{"compound": "reaction SiH3N(CH3)2* → N(CH3)2* + SiH3* on Si-terminated PtSi(011) (axes b < a < c) precovered with 3.8 CH3 per nm²", "system": "A = 1.58 nm²", "method": "rev-vdW-DF2", "dTS(N-Si), breaking bond [Å]": 2.03, "TS imaginary mode frequency with a frozen slab (absolute value) [cm^-1]": 191, "net Bader charge of the adsorbate at the transition state [e]": -0.25, "ZPE(TS) − ZPE(reactant state) [eV]": -0.02}
{"compound": "reaction SiH3N(CH3)2* → N(CH3)2* + SiH3* on Si-terminated C54-TiSi2(111) precovered with 3.9 (Cp) per nm²", "system": "A = 1.82 nm²", "method": "rev-vdW-DF2", "remark": "the layer has a lower arrangement that the search missed; the surface itself rearranges; the layer rearranges into a higher form than its reference, and a lower one may exist; getting through the layer probably has a higher barrier", "dTS(N-Si), breaking bond [Å]": 2.43, "TS imaginary mode frequency with a frozen slab (absolute value) [cm^-1]": 85, "net Bader charge of the adsorbate at the transition state [e]": -1.27, "ZPE(TS) − ZPE(reactant state) [eV]": -0.05}
{"compound": "surface step SiF₂N(CH₃)₂* → N(CH₃)₂* + SiF₂* on molybdenum/silicon-terminated tetragonal MoSi₂(110)", "method": "rev-vdW-DF2", "dTS(N-Si), breaking bond [Å]": 2.71, "TS imaginary mode frequency with a frozen slab (absolute value) [cm^-1]": 275, "net Bader charge of the adsorbate at the transition state [e]": -0.52, "ZPE(TS) − ZPE(reactant state) [eV]": -0.05}